Simulation summary

According to SCAN+rVV10, PbCa₃O₄ (space group Pm3̄m, No. 221) has an atomic volume of 14.8 Å^3/atom. At the HISS level, CaCdAs (space group C2/m, No. 12) (on the lattice of CaZnAs) shows a calculated lowest direct bandgap of 1.749 eV.